Calculations on YCuZnP2 in #156 with DFT (r2SCAN) yield an electronic permittivity of 15.60, a lowest optical vibration at Γ of 86 cm⁻¹ and a highest vibration at Γ, with the longitudinal shift of 350 cm⁻¹.
With DFT (r2SCAN), we obtain for CsTaO2(OH)2 in #40 a volume of 12.3 Å³/atom.
With r2SCAN+rVV10, we obtain for Rb2Zn2AsP in #187 a calculated band gap of 0.81 eV.
Calculations on CsBiF4 in #4 with HSE06+D3 yield a volume of 20.1 Å³/atom.
With PBEsol, at 300 K with vibrations, we obtain for NiH in P63/mmc a volume at 300 K with vibrations by PBEsol of 6.38 Å³ per atom.
Calculations on HfGeAs in #129 with DFT (PBEsol) yield a formation energy of -0.73 eV/atom.
With DFT (r2SCAN), we obtain for Ga2B4O9 in #12 a static dielectric constant of 6.1.
With hybrid DFT (HSE06), we obtain for YInSe2 in #166 a calculated least direct gap of 2.06 eV.
With DFT (r2SCAN), we obtain for LiBeB in #11 a density of 1.39 g/cm³ and a states at Fermi level of 0.10 per eV per atom.
Calculations on SICl in #15 with a learned potential, harmonic, on a structure that the potential relaxed and DFT didn't yield a lowest optical phonon at Γ (negative if imaginary) by a learned potential of -3 cm⁻¹, a highest phonon at Γ without the LO shift by a learned potential of 548 cm⁻¹, a lowest phonon among the waves that double the cell (negative if imaginary) by a learned potential of -8 cm⁻¹, a most imaginary phonon (negative, or 0 if there is none) by a learned potential of -10 cm⁻¹ and a top of the phonon spectrum by a learned potential of 548 cm⁻¹.
Calculations on CsTaS3 in #186 with r2SCAN+rVV10 with independent particles and HSE06's gap, where absorption reaches 1 per μm (remark: 0.60 eV above the gap) yield a photon energy at which absorption reaches 1 per μm of 1.66 eV.
With r2SCAN+rVV10, from the Fermi surface, we obtain for Zr5AlSb2 in #140 a mean plasma frequency of 2.74 eV.